Relaxed structures from a DFT study of interstitial H in amorphous In-Ti oxide (In:Ti = 5:1)

They can include metastable forms and reference structures, such as a clean host or a free molecule. Learned potentials proposed many of the starting structures, and made any amorphous part.

A periodic cell (HIn50O95Ti10, charge +1), relaxed in r2SCAN:
156
Lattice="12.6424 0 0 0 12.6424 0 0 0 12.6424" pbc="T T T"
O 9.985 8.806 0.128
O 6.356 2.943 0.191
In 0.355 0.314 0.27
O 5.958 12.565 0.342
O 11.324 6.025 0.533
Ti 0.494 6.557 0.503
In 11.794 9.801 0.487
O 0.952 10.94 0.628
O 8.461 1.288 0.668
O 4.922 7.396 0.673
O 8.289 10.898 0.813
O 0.739 4.606 0.872
Ti 6.583 6.585 0.888
In 3.903 0.173 0.958
In 6.058 10.453 0.952
O 8.527 5.726 1.051
In 8.278 3.549 1.154
In 11.758 3.247 1.253
In 9.896 12.467 1.263
O 0.127 8.159 1.4
O 3.933 10.614 1.508
O 2.13 6.483 1.677
O 1.904 0.454 1.842
O 11.652 1.114 1.831
O 3.245 3.783 1.756
In 3.38 8.285 1.822
O 7.027 8.514 1.891
In 9.071 9.323 2.035
In 5.252 3.29 2.114
In 7.05 0.624 2.183
O 5.973 5.44 2.323
O 10.82 10.712 2.263
Ti 1.92 4.778 2.426
In 10.202 5.84 2.422
O 10.114 3.615 2.493
In 1.958 11.011 2.544
O 4.938 1.085 2.595
O 7.245 2.703 2.825
O 10.299 7.894 2.981
O 6.341 11.203 3.043
O 8.987 0.247 3.195
O 0.488 3.375 3.221
O 12.3 5.797 3.244
O 1.946 8.974 3.377
In 0.093 7.846 3.498
In 0.668 1.252 3.561
O 4.486 7.984 3.724
In 6.281 9.154 3.849
In 9.987 2.045 3.875
O 8.844 5.817 3.98
O 0.623 11.78 4.002
O 4.976 3.474 4.232
O 2.224 5.015 4.167
O 8.407 9.681 4.167
O 3.245 11.242 4.237
In 11.465 10.88 4.302
In 4.933 12.397 4.27
In 5.559 5.794 4.376
Ti 0.198 4.688 4.726
In 9.09 7.758 4.733
O 2.418 1.453 4.818
O 6.782 0.52 4.888
O 11.608 1.329 4.865
In 8.246 11.689 4.872
In 6.784 2.642 5.035
O 11.839 8.968 4.994
O 6.874 7.471 5.098
In 3.33 9.215 5.1
In 3.175 3.359 5.276
O 8.819 2.749 5.396
O 11.268 4.265 5.51
O 0.598 6.613 5.504
O 5.321 10.025 5.607
In 9.05 4.831 5.74
O 10.135 11.586 5.698
O 6.856 4.726 5.768
O 4.095 5.396 5.936
In 2.246 12.272 5.862
H 6.585 7.444 6.048
O 1.28 3.968 6.282
O 9.795 6.879 6.442
O 4.51 12.466 6.419
O 2.248 10.272 6.631
In 2.251 6.091 6.686
In 11.814 7.654 6.689
In 11.106 0.425 6.773
O 0.444 12.486 6.818
O 7.648 10.948 6.94
O 3.232 7.973 7.091
Ti 5.8 11.006 7.136
O 6.493 2.383 7.264
O 3.923 3.13 7.367
In 5.526 4.682 7.421
O 5.807 6.862 7.503
In 11.394 3.66 7.566
O 10.145 1.938 7.753
O 9.267 4.458 7.837
O 10.717 9.125 7.766
O 11.734 5.725 7.967
In 4.847 1.279 8.053
In 8.256 2.637 8.225
Ti 1.967 9.347 8.19
In 8.754 9.643 8.187
In 2.04 3.272 8.297
O 0.641 8.036 8.304
Ti 4.741 7.958 8.333
O 5.719 9.544 8.328
O 0.134 2.294 8.519
O 2.716 0.936 8.553
O 1.988 5.39 8.629
In 9.765 6.386 8.667
O 5.504 12.014 8.745
In 0.702 12.579 8.822
O 8.196 7.761 8.922
O 11.178 12.136 8.906
O 1.032 10.553 9.23
O 6.289 4.694 9.341
O 3.312 9.296 9.462
In 0.269 6.185 9.647
In 11.592 9.36 9.612
O 4.917 7.246 10.027
O 9.605 10.281 10.053
O 5.247 1.818 10.231
O 11.648 4.077 10.238
In 6.965 6.539 10.21
O 11.048 7.27 10.187
In 4.902 10.625 10.179
O 8.228 2.695 10.332
O 1.823 2.984 10.377
Ti 12.539 2.454 10.482
O 9.097 5.333 10.52
Ti 10.232 12.472 10.464
O 8.468 12.609 10.543
In 3.087 1.027 10.602
O 10.822 1.664 10.626
O 0.873 0.49 10.81
Ti 9.811 3.581 10.792
In 5.476 3.816 11.081
O 0.009 9.314 11.313
O 3.415 11.649 11.293
In 1.907 10.144 11.41
O 1.215 6.441 11.479
O 6.272 10.033 11.543
In 7.075 1.155 11.582
O 3.704 4.809 11.562
In 8.355 9.709 11.611
In 3.627 6.858 11.651
O 7.801 7.66 11.821
In 9.763 6.777 11.988
O 6.339 5.563 12.064
O 11.023 11.927 12.155
O 3.413 1.81 12.449
O 0.291 2.403 12.377
In 2.273 3.564 12.371
O 2.756 8.565 12.423
O 10.012 3.534 12.519

A periodic cell (HIn50O95Ti10, charge +1), relaxed in HSE06:
156
Lattice="12.6424 0 0 0 12.6424 0 0 0 12.6424" pbc="T T T"
O 9.99 8.81 0.124
O 6.357 2.97 0.203
In 0.335 0.32 0.271
O 5.943 12.607 0.34
Ti 0.465 6.516 0.52
In 11.797 9.787 0.484
O 11.29 6.003 0.555
O 0.935 10.95 0.629
O 8.445 1.277 0.67
O 4.919 7.394 0.739
O 8.27 10.877 0.799
O 0.739 4.582 0.884
Ti 6.585 6.579 0.936
In 6.027 10.503 0.912
In 3.898 0.226 1.017
O 8.485 5.709 1.073
In 11.745 3.235 1.246
In 8.276 3.536 1.163
In 9.881 12.456 1.252
O 0.099 8.131 1.387
O 3.905 10.704 1.467
O 2.089 6.464 1.709
O 1.875 0.477 1.847
O 11.625 1.116 1.816
O 3.26 3.783 1.759
In 3.336 8.26 1.835
O 7.043 8.473 1.886
In 9.056 9.306 2.02
In 5.262 3.289 2.146
In 7.048 0.622 2.178
O 10.798 10.694 2.246
Ti 1.923 4.746 2.434
O 5.961 5.437 2.36
In 10.173 5.83 2.432
O 10.115 3.605 2.489
In 1.948 11.039 2.536
O 4.955 1.083 2.638
O 7.24 2.689 2.83
O 10.239 7.875 2.985
O 6.333 11.193 2.984
O 8.977 0.233 3.184
O 0.497 3.385 3.23
O 12.268 5.795 3.282
O 1.919 9.004 3.349
In 0.111 7.825 3.482
In 0.671 1.259 3.577
O 4.449 8.106 3.699
In 9.99 2.019 3.848
In 6.274 9.152 3.809
O 8.829 5.783 4.003
O 0.595 11.787 3.971
O 2.229 4.999 4.158
O 8.38 9.661 4.17
O 3.224 11.29 4.232
O 5.005 3.443 4.269
In 11.477 10.84 4.267
In 4.972 12.335 4.28
In 5.623 5.705 4.417
Ti 0.212 4.699 4.74
In 9.049 7.727 4.728
O 11.609 1.344 4.847
O 2.394 1.48 4.845
O 6.806 0.467 4.911
In 8.279 11.66 4.877
O 11.859 8.943 4.965
In 6.802 2.591 5.067
O 6.824 7.45 5.077
In 3.33 9.276 5.078
In 3.189 3.359 5.299
O 8.832 2.738 5.361
O 11.309 4.262 5.539
O 0.609 6.596 5.516
O 5.349 10.109 5.552
In 9.083 4.8 5.747
O 10.174 11.588 5.658
O 6.881 4.681 5.822
O 4.114 5.38 5.932
In 2.289 12.309 5.894
H 6.539 7.444 6.024
O 1.323 3.99 6.292
O 9.803 6.875 6.424
O 4.519 12.488 6.426
O 2.275 10.289 6.622
In 11.142 0.419 6.738
In 2.271 6.092 6.682
In 11.81 7.649 6.675
O 0.481 12.529 6.831
O 7.664 10.915 6.952
O 3.229 7.976 7.078
Ti 5.824 11.019 7.125
O 6.532 2.337 7.289
O 3.946 3.138 7.4
In 5.533 4.681 7.449
O 5.768 6.859 7.501
In 11.412 3.662 7.584
O 10.178 1.925 7.707
O 9.289 4.436 7.836
O 10.718 9.118 7.76
O 11.729 5.729 7.986
In 4.863 1.281 8.084
In 8.303 2.6 8.219
Ti 1.968 9.351 8.169
In 8.759 9.609 8.19
In 2.058 3.299 8.32
O 0.643 8.046 8.279
Ti 4.723 7.958 8.323
O 5.678 9.546 8.263
O 0.156 2.331 8.531
O 2.736 0.947 8.576
O 1.988 5.412 8.627
In 9.771 6.37 8.671
O 5.534 12.009 8.731
In 0.704 12.572 8.834
O 8.191 7.724 8.886
O 11.187 12.137 8.919
O 1.036 10.55 9.182
O 6.255 4.725 9.374
O 3.306 9.28 9.429
In 0.281 6.23 9.631
In 11.583 9.375 9.598
O 4.941 7.292 10.032
O 9.578 10.266 10.042
In 4.893 10.616 10.14
In 6.968 6.552 10.22
O 11.047 7.292 10.175
O 5.257 1.831 10.261
O 8.252 2.705 10.31
O 11.637 4.058 10.252
O 1.821 2.994 10.389
Ti 12.543 2.457 10.481
O 9.123 5.333 10.529
Ti 10.241 12.496 10.463
O 8.491 12.638 10.55
In 3.077 1.013 10.614
O 10.827 1.673 10.612
O 0.86 0.507 10.805
Ti 9.817 3.581 10.803
In 5.471 3.836 11.106
O 3.39 11.617 11.206
O 0.001 9.391 11.29
In 1.917 10.13 11.434
O 1.124 6.451 11.506
O 6.263 10.056 11.522
In 7.078 1.169 11.579
O 3.692 4.824 11.572
In 8.35 9.709 11.612
In 3.726 6.867 11.685
O 7.832 7.665 11.798
In 9.78 6.788 11.976
O 6.302 5.615 12.085
O 11.005 11.951 12.15
O 0.277 2.402 12.371
In 2.272 3.563 12.371
O 2.776 8.544 12.422
O 3.378 1.794 12.451
O 9.992 3.516 12.522

A periodic cell (HIn50O95Ti10, charge +1), relaxed in r2SCAN:
156
Lattice="12.6424 0 0 0 12.6424 0 0 0 12.6424" pbc="T T T"
O 6.362 2.936 0.202
O 9.975 8.78 0.16
In 0.336 0.327 0.281
O 5.97 12.552 0.344
Ti 0.475 6.54 0.508
In 11.772 9.81 0.459
O 11.311 5.971 0.556
O 0.93 10.948 0.627
O 8.463 1.281 0.675
O 4.897 7.387 0.662
O 8.294 10.884 0.841
In 3.909 0.172 0.939
O 0.75 4.602 0.888
Ti 6.568 6.593 0.895
In 6.056 10.439 0.989
O 8.526 5.724 1.06
In 11.749 3.268 1.248
In 8.278 3.551 1.165
In 9.887 12.453 1.275
O 0.078 8.147 1.36
O 3.912 10.629 1.495
O 2.115 6.506 1.661
O 1.902 0.474 1.825
O 11.644 1.126 1.837
O 3.255 3.807 1.776
In 3.353 8.327 1.782
O 7.019 8.504 1.872
In 5.259 3.291 2.128
In 9.074 9.304 2.079
In 7.049 0.618 2.187
O 5.979 5.431 2.316
O 10.83 10.694 2.268
Ti 1.932 4.805 2.445
O 10.119 3.601 2.497
In 10.193 5.827 2.454
In 1.942 11.039 2.536
O 4.938 1.088 2.586
O 7.259 2.693 2.837
O 10.263 7.86 3.07
O 6.321 11.184 3.062
O 8.986 0.232 3.198
O 0.512 3.4 3.239
O 12.306 5.806 3.263
O 1.886 9.007 3.322
In 0.053 7.863 3.475
In 0.683 1.281 3.557
O 4.417 8.074 3.665
In 9.999 2.019 3.865
In 6.263 9.116 3.876
O 8.807 5.696 3.98
O 0.626 11.815 4.008
O 2.246 5.043 4.184
O 8.403 9.671 4.177
O 3.237 11.259 4.224
O 5.016 3.471 4.251
In 11.478 10.88 4.301
In 4.925 12.407 4.266
In 5.689 5.776 4.4
In 8.904 7.658 4.748
O 2.439 1.463 4.814
Ti 0.22 4.704 4.754
O 6.782 0.505 4.88
O 11.63 1.341 4.865
In 8.245 11.666 4.868
In 6.814 2.616 5.048
O 11.94 9.008 5.014
In 3.292 9.231 5.048
O 6.805 7.462 5.057
In 3.204 3.369 5.276
O 8.852 2.684 5.43
O 11.305 4.244 5.549
O 0.609 6.607 5.532
O 5.272 10.015 5.649
O 10.143 11.594 5.684
O 6.912 4.677 5.831
In 9.107 4.773 5.764
In 2.231 12.275 5.842
O 4.149 5.396 5.949
O 1.321 3.971 6.293
O 9.794 6.827 6.416
O 4.503 12.467 6.42
H 6.306 7.161 6.641
O 2.201 10.244 6.58
In 2.294 6.09 6.674
In 11.788 7.667 6.661
In 11.125 0.416 6.753
O 0.453 12.47 6.838
O 7.635 10.969 6.926
O 3.265 7.97 7.13
Ti 5.792 11.003 7.123
O 6.505 2.339 7.281
O 3.935 3.123 7.375
In 5.54 4.628 7.435
O 5.878 6.862 7.496
In 11.416 3.653 7.615
O 10.188 1.887 7.796
O 10.624 9.08 7.756
O 9.307 4.406 7.874
O 11.745 5.744 7.973
In 4.84 1.264 8.062
In 8.288 2.567 8.21
Ti 1.988 9.367 8.165
In 8.648 9.599 8.195
In 2.055 3.291 8.312
O 0.6 8.125 8.32
Ti 4.727 8.051 8.395
O 5.843 9.514 8.35
O 0.159 2.285 8.53
O 2.719 0.965 8.572
O 1.992 5.418 8.629
In 9.776 6.371 8.662
O 5.463 11.984 8.747
In 0.715 12.596 8.84
O 8.183 7.697 8.918
O 11.227 12.037 8.956
O 1.268 10.628 9.267
O 6.256 4.686 9.357
O 3.44 9.295 9.378
In 0.281 6.24 9.633
In 11.498 9.354 9.59
O 4.913 7.203 9.983
O 9.523 10.245 10.047
O 5.25 1.806 10.238
O 11.625 4.06 10.211
In 6.988 6.496 10.228
O 11.039 7.266 10.209
In 4.918 10.665 10.234
O 8.226 2.682 10.319
O 1.818 3.003 10.392
Ti 12.541 2.458 10.493
O 9.084 5.328 10.528
Ti 10.239 12.464 10.473
O 8.472 12.612 10.531
In 3.09 1.052 10.616
O 10.833 1.64 10.626
O 0.884 0.499 10.834
Ti 9.795 3.576 10.781
In 5.461 3.802 11.103
O 12.609 9.427 11.248
O 3.431 11.688 11.337
In 1.884 10.21 11.412
O 1.198 6.465 11.483
In 7.09 1.153 11.591
O 3.69 4.813 11.557
In 3.616 6.856 11.646
O 6.256 10.001 11.582
In 8.34 9.685 11.652
O 7.793 7.64 11.83
In 9.754 6.753 12.014
O 6.326 5.554 12.069
O 11.005 11.918 12.168
O 0.283 2.417 12.382
In 2.274 3.57 12.394
O 2.777 8.61 12.35
O 3.442 1.842 12.458
O 9.998 3.518 12.509

A periodic cell (HIn50O95Ti10, charge +1), relaxed in HSE06:
156
Lattice="12.6424 0 0 0 12.6424 0 0 0 12.6424" pbc="T T T"
O 6.359 2.941 0.206
O 9.959 8.781 0.158
In 0.31 0.339 0.275
O 5.957 12.568 0.342
In 11.765 9.789 0.439
Ti 0.454 6.514 0.522
O 11.286 5.944 0.573
O 0.903 10.962 0.624
O 8.446 1.27 0.679
O 4.884 7.372 0.714
O 8.265 10.863 0.842
In 3.906 0.202 0.947
O 0.754 4.592 0.902
Ti 6.563 6.579 0.917
In 6.018 10.46 0.988
In 8.266 3.547 1.149
O 8.492 5.709 1.07
In 11.725 3.282 1.199
In 9.861 12.432 1.27
O 0.039 8.124 1.354
O 3.874 10.687 1.482
O 2.064 6.506 1.699
O 1.879 0.501 1.806
O 11.611 1.149 1.782
O 3.27 3.814 1.783
In 3.312 8.326 1.781
O 7.01 8.489 1.866
In 9.049 9.291 2.074
In 7.036 0.612 2.175
In 5.268 3.284 2.157
O 10.805 10.671 2.248
O 5.981 5.415 2.34
O 10.117 3.613 2.46
Ti 1.939 4.784 2.461
In 10.161 5.823 2.46
In 1.921 11.077 2.53
O 4.941 1.085 2.6
O 7.275 2.677 2.841
O 6.306 11.177 3.028
O 10.188 7.84 3.068
O 8.966 0.217 3.177
O 0.551 3.438 3.251
O 12.255 5.812 3.33
O 1.851 9.051 3.302
In 0.721 1.316 3.522
In 0.078 7.841 3.465
O 4.375 8.21 3.634
In 9.949 2.015 3.769
In 6.259 9.103 3.858
O 8.804 5.646 4.01
O 0.582 11.853 3.969
O 2.258 5.06 4.181
O 8.378 9.653 4.187
O 3.198 11.336 4.228
O 5.056 3.436 4.284
In 11.491 10.831 4.251
In 4.953 12.367 4.267
In 5.782 5.68 4.43
O 11.64 1.459 4.731
In 8.878 7.619 4.749
O 2.41 1.507 4.847
Ti 0.243 4.728 4.786
O 6.804 0.466 4.881
In 8.272 11.641 4.872
O 6.78 7.434 5.024
O 11.93 8.976 4.983
In 3.281 9.32 5.017
In 6.846 2.565 5.08
In 3.23 3.387 5.3
O 8.894 2.651 5.411
O 11.376 4.244 5.633
O 0.63 6.608 5.564
O 5.285 10.083 5.606
O 10.197 11.66 5.603
In 9.172 4.735 5.78
O 6.958 4.617 5.884
O 4.182 5.372 5.946
In 2.269 12.341 5.895
O 1.391 4.009 6.312
O 9.805 6.8 6.396
O 4.517 12.491 6.422
In 11.194 0.553 6.532
H 6.267 7.128 6.639
O 2.226 10.285 6.578
In 2.338 6.11 6.672
In 11.781 7.679 6.662
O 0.445 12.503 6.849
O 7.645 10.949 6.914
O 3.283 7.991 7.142
Ti 5.816 11.003 7.11
O 6.555 2.27 7.3
O 3.964 3.126 7.418
In 5.562 4.614 7.46
O 5.85 6.831 7.489
In 11.447 3.685 7.706
O 10.263 1.822 7.79
O 10.562 9.033 7.762
O 9.354 4.362 7.889
O 11.753 5.793 8.012
In 4.854 1.256 8.09
In 8.358 2.496 8.172
Ti 2.031 9.397 8.156
In 8.567 9.515 8.195
In 2.079 3.348 8.334
O 0.613 8.205 8.299
O 5.884 9.488 8.281
Ti 4.747 8.057 8.396
O 0.203 2.304 8.532
O 2.731 0.953 8.579
O 1.988 5.476 8.63
In 9.794 6.374 8.674
O 5.473 11.955 8.734
O 8.143 7.599 8.876
In 0.68 12.565 8.854
O 11.313 11.792 9.183
O 3.502 9.293 9.348
O 1.415 10.669 9.274
O 6.214 4.681 9.394
In 0.309 6.397 9.613
In 11.404 9.479 9.587
O 4.943 7.223 9.985
O 9.375 10.159 10.028
O 11.571 3.995 10.155
In 6.993 6.462 10.247
O 11.022 7.315 10.213
In 4.899 10.685 10.238
O 5.257 1.795 10.261
O 8.259 2.657 10.266
O 1.815 3.022 10.394
Ti 12.559 2.442 10.481
O 9.092 5.326 10.54
Ti 10.255 12.475 10.533
In 3.07 1.043 10.612
O 10.861 1.597 10.616
O 8.49 12.595 10.587
O 0.869 0.531 10.826
Ti 9.779 3.579 10.762
In 5.432 3.793 11.125
O 12.593 9.481 11.208
O 3.415 11.691 11.333
In 1.876 10.21 11.434
O 1.127 6.479 11.508
In 7.095 1.148 11.588
O 3.674 4.829 11.562
O 6.205 9.996 11.598
In 3.696 6.868 11.664
In 8.284 9.661 11.677
O 7.79 7.613 11.837
In 9.768 6.768 12.006
O 6.286 5.566 12.096
O 10.983 11.91 12.197
O 2.787 8.599 12.339
O 3.414 1.842 12.444
O 0.274 2.435 12.357
In 2.269 3.578 12.393
O 9.971 3.491 12.482

A periodic cell (HIn50O95Ti10, charge -1), relaxed in r2SCAN:
156
Lattice="12.6424 0 0 0 12.6424 0 0 0 12.6424" pbc="T T T"
O 9.981 8.762 0.137
O 6.362 2.925 0.195
In 0.336 0.315 0.283
O 5.958 12.572 0.35
Ti 0.479 6.542 0.51
In 11.773 9.795 0.489
O 11.318 5.974 0.577
O 0.93 10.944 0.621
O 8.444 1.275 0.696
O 4.877 7.377 0.67
O 8.31 10.875 0.793
In 3.892 0.177 0.937
O 0.744 4.594 0.869
Ti 6.556 6.618 0.899
In 6.062 10.474 0.959
O 8.548 5.728 1.077
In 8.285 3.579 1.157
In 11.754 3.256 1.259
In 9.866 12.442 1.265
O 0.081 8.139 1.39
O 3.891 10.65 1.492
O 3.248 3.806 1.737
O 2.098 6.497 1.684
O 1.883 0.475 1.835
O 11.632 1.114 1.825
In 3.345 8.326 1.803
O 6.994 8.536 1.817
In 5.259 3.348 2.124
In 9.053 9.29 2.052
In 7.03 0.683 2.239
O 10.819 10.686 2.244
O 5.974 5.467 2.33
Ti 1.92 4.785 2.428
O 4.884 1.146 2.546
O 10.13 3.618 2.512
In 10.199 5.853 2.49
In 1.917 11.038 2.546
O 7.259 2.783 2.813
O 6.283 11.211 3.008
O 10.262 7.895 3.094
O 9.031 0.255 3.2
O 0.496 3.381 3.219
O 12.319 5.802 3.271
O 1.884 9.014 3.35
In 0.069 7.854 3.497
In 0.656 1.257 3.573
O 4.405 8.098 3.662
In 6.261 9.17 3.835
In 10.005 2.044 3.883
O 8.853 5.76 4.028
O 0.548 11.796 3.972
O 8.416 9.759 4.094
O 5.002 3.505 4.238
O 2.24 5.005 4.165
O 3.189 11.3 4.234
In 4.889 12.434 4.219
In 11.42 10.823 4.287
In 5.688 5.862 4.439
O 6.761 0.642 4.57
O 2.403 1.487 4.822
Ti 0.237 4.688 4.755
In 8.914 7.751 4.837
O 11.625 1.369 4.909
O 6.846 7.51 4.875
In 8.195 11.732 4.858
In 6.803 2.684 5.03
O 11.945 8.979 5.043
In 3.321 9.261 5.079
In 3.211 3.384 5.278
O 8.842 2.716 5.431
O 11.305 4.243 5.527
O 0.645 6.577 5.534
O 5.281 10.097 5.578
O 10.108 11.564 5.675
O 6.906 4.709 5.836
In 9.097 4.81 5.788
O 4.13 5.401 5.937
In 2.271 12.322 5.903
O 1.309 3.949 6.291
O 4.482 12.582 6.356
O 9.835 6.806 6.464
H 8.197 9.219 6.498
O 2.279 10.301 6.645
In 2.321 6.13 6.723
In 11.838 7.599 6.689
In 11.106 0.347 6.755
O 7.365 11.619 6.81
O 0.449 12.453 6.832
O 3.318 8.007 7.072
Ti 5.728 11.099 7.103
O 6.51 2.343 7.25
O 3.943 3.139 7.375
In 5.541 4.675 7.454
In 11.418 3.579 7.553
O 5.817 6.775 7.65
O 10.176 1.837 7.776
O 10.811 9.004 7.822
O 9.327 4.35 7.881
O 11.791 5.642 7.994
In 4.849 1.302 8.056
In 8.733 9.352 8.12
In 8.283 2.528 8.196
Ti 2.024 9.322 8.18
In 2.046 3.248 8.287
O 0.759 7.962 8.285
Ti 4.847 8.009 8.336
O 5.895 9.562 8.337
O 2.683 0.963 8.531
O 0.143 2.255 8.523
O 2.05 5.361 8.64
In 9.842 6.257 8.728
O 5.275 12.01 8.753
In 0.698 12.533 8.838
O 11.205 12.033 8.941
O 8.277 7.545 9.063
O 1.11 10.526 9.26
O 6.275 4.618 9.389
O 3.38 9.275 9.428
In 0.337 6.18 9.64
In 11.55 9.317 9.659
O 9.515 10.152 9.974
O 4.956 7.311 10.079
O 5.234 1.798 10.233
In 6.939 6.468 10.242
O 11.106 7.188 10.242
In 4.927 10.582 10.181
O 8.243 2.611 10.31
O 11.641 4.013 10.262
O 1.811 2.975 10.373
Ti 12.554 2.422 10.485
Ti 10.235 12.432 10.469
In 3.107 0.992 10.579
O 10.837 1.594 10.627
O 9.123 5.24 10.587
O 8.47 12.545 10.581
O 0.89 0.459 10.823
Ti 9.813 3.506 10.802
In 5.446 3.783 11.118
O 12.641 9.319 11.321
O 3.43 11.639 11.303
In 1.894 10.173 11.407
O 1.234 6.427 11.495
In 7.092 1.131 11.607
O 3.684 4.811 11.55
In 3.625 6.87 11.633
In 8.338 9.652 11.608
O 6.268 10.02 11.568
O 7.779 7.611 11.869
In 9.746 6.726 12.023
O 6.324 5.531 12.102
O 11.008 11.885 12.154
O 3.403 1.81 12.42
O 0.287 2.393 12.381
In 2.266 3.557 12.366
O 2.737 8.582 12.401
O 10.011 3.452 12.535

A periodic cell (HIn50O95Ti10, charge -1), relaxed in HSE06:
156
Lattice="12.6424 0 0 0 12.6424 0 0 0 12.6424" pbc="T T T"
O 9.957 8.773 0.121
O 6.361 2.927 0.204
In 0.311 0.34 0.291
O 5.947 12.593 0.352
Ti 0.453 6.52 0.523
In 11.761 9.782 0.467
O 11.294 5.947 0.6
O 0.9 10.965 0.622
O 8.427 1.266 0.709
O 4.848 7.35 0.711
O 8.271 10.858 0.793
In 3.891 0.216 0.947
O 0.757 4.598 0.88
Ti 6.535 6.601 0.925
In 6.017 10.5 0.961
In 8.27 3.583 1.147
O 8.516 5.723 1.086
In 11.742 3.281 1.229
In 9.835 12.425 1.274
O 0.038 8.123 1.373
O 3.848 10.72 1.489
O 2.042 6.514 1.727
O 1.868 0.511 1.819
O 11.605 1.156 1.794
O 3.267 3.824 1.754
In 3.304 8.342 1.788
O 6.971 8.522 1.797
In 9.016 9.275 2.037
In 7.012 0.679 2.236
In 5.272 3.338 2.159
O 10.782 10.656 2.214
Ti 1.929 4.778 2.445
O 5.973 5.448 2.354
O 10.131 3.641 2.482
In 10.162 5.853 2.504
In 1.898 11.081 2.548
O 4.883 1.146 2.567
O 7.282 2.768 2.822
O 6.265 11.208 2.977
O 10.17 7.875 3.093
O 9.015 0.245 3.184
O 0.54 3.424 3.221
O 12.273 5.811 3.337
O 1.848 9.061 3.323
In 0.7 1.293 3.538
In 0.114 7.829 3.483
O 4.36 8.254 3.618
In 9.963 2.045 3.781
In 6.25 9.16 3.814
O 0.475 11.835 3.902
O 8.83 5.693 4.052
O 8.379 9.746 4.082
O 2.253 5.026 4.163
In 11.424 10.758 4.222
In 4.909 12.385 4.228
O 5.05 3.47 4.276
O 3.134 11.387 4.257
In 5.783 5.754 4.477
O 6.774 0.605 4.563
O 11.644 1.494 4.771
Ti 0.266 4.714 4.788
O 6.814 7.478 4.829
In 8.88 7.7 4.835
In 8.213 11.704 4.846
O 2.372 1.528 4.873
O 11.941 8.941 5.002
In 6.84 2.624 5.073
In 3.308 9.348 5.059
In 3.241 3.401 5.298
O 8.894 2.669 5.421
O 5.287 10.17 5.533
O 11.381 4.236 5.605
O 0.668 6.578 5.565
O 10.16 11.612 5.584
In 9.166 4.762 5.804
O 6.958 4.639 5.9
O 4.162 5.371 5.924
In 2.325 12.404 6.001
O 1.381 3.989 6.31
O 9.859 6.753 6.423
H 8.2 9.158 6.403
O 4.512 12.606 6.373
In 11.177 0.474 6.498
O 2.284 10.353 6.637
In 2.379 6.16 6.708
In 11.833 7.608 6.687
O 7.388 11.589 6.787
O 0.437 12.491 6.867
O 3.332 8.05 7.034
Ti 5.765 11.095 7.095
O 6.58 2.256 7.277
O 3.989 3.14 7.41
In 5.564 4.655 7.485
In 11.469 3.601 7.632
O 5.733 6.74 7.621
O 10.278 1.736 7.784
O 10.716 8.904 7.836
O 9.404 4.274 7.9
O 11.815 5.682 8.039
In 4.879 1.295 8.094
In 8.579 9.172 8.072
In 8.378 2.43 8.16
Ti 2.071 9.366 8.168
In 2.091 3.316 8.309
Ti 4.861 8.016 8.323
O 0.769 8.06 8.268
O 5.963 9.528 8.264
O 2.702 0.978 8.535
O 0.201 2.297 8.539
O 2.059 5.435 8.634
O 5.311 11.979 8.746
In 9.877 6.227 8.752
O 8.186 7.328 8.919
In 0.635 12.516 8.875
O 1.363 10.624 9.284
O 11.281 11.74 9.255
O 6.222 4.594 9.434
O 3.472 9.234 9.361
In 0.369 6.348 9.62
In 11.334 9.43 9.672
O 9.255 9.944 9.897
O 4.996 7.313 10.069
O 11.614 3.987 10.244
In 4.897 10.592 10.18
O 5.242 1.777 10.261
O 8.291 2.565 10.263
In 6.935 6.411 10.27
O 11.075 7.221 10.265
O 1.826 3.024 10.382
Ti 12.608 2.463 10.488
In 3.093 0.98 10.575
O 10.876 1.614 10.614
O 9.133 5.222 10.611
Ti 10.279 12.517 10.571
O 8.515 12.497 10.677
O 0.879 0.52 10.823
Ti 9.811 3.503 10.796
In 5.408 3.764 11.151
O 12.574 9.453 11.241
O 3.42 11.647 11.298
In 1.864 10.203 11.424
O 1.171 6.474 11.519
In 7.109 1.12 11.61
O 3.67 4.838 11.562
In 3.688 6.898 11.63
In 8.252 9.634 11.632
O 6.19 10.005 11.593
O 7.775 7.581 11.852
In 9.748 6.733 12.028
O 6.289 5.529 12.141
O 11.003 11.93 12.216
O 3.389 1.819 12.403
O 0.293 2.422 12.376
In 2.278 3.571 12.383
O 2.757 8.605 12.367
O 9.985 3.422 12.522
